r²SCAN gives ScFe4Ga8 (I4/mmm) a formation energy from the elements of -0.22 eV per atom. GGA-PBEsol predicts that V6InSn (Pm-3) has a formation energy from the elements of 0.02 eV per atom. r2SCAN+rVV10 gives Ga2ZnSiS6 (Pna2_1) a formation energy from the elements of -0.82 eV per atom. r²SCAN predicts that Co3B (Cmcm) has a formation energy from the elements of -0.10 eV per atom. r²SCAN predicts that WGa2N4 (P-42m) has a formation energy from the elements of -0.29 eV per atom. r²SCAN gives Ga3Co2Mn (P4/mmm) a formation energy from the elements of -0.17 eV per atom. r²SCAN gives CaPtGa2O5 (Pnma) a formation energy from the elements of -1.97 eV per atom. r²SCAN predicts that TiMnN2 (Pna2_1) has a formation energy from the elements of -1.22 eV per atom. r²SCAN gives AlInSe2S (Cc) a formation energy from the elements of -0.90 eV per atom. r²SCAN gives Ni3Ac2O9 (I23) a formation energy from the elements of -1.95 eV per atom. r²SCAN gives NbCo2BaN3 (Pmc2_1) a formation energy from the elements of -0.65 eV per atom. r²SCAN gives AlBiO3 (P-1) a formation energy from the elements of -2.23 eV per atom. r²SCAN predicts that scandium trifluoride (P6_322) has a formation energy from the elements of -4.24 eV per atom. In experiments on ScF3 (Pm-3m), the formation enthalpy is -1658 kJ/mol (298 K). HSE gives NiYBaO4 (C2/m) a formation energy from the elements of -2.52 eV per atom. r2SCAN+rVV10 gives Ir2SiO7 (P222_1) a formation energy from the elements of -1.43 eV per atom. r²SCAN gives CoNiS4 (P2_1/c) a formation energy from the elements of -0.44 eV per atom.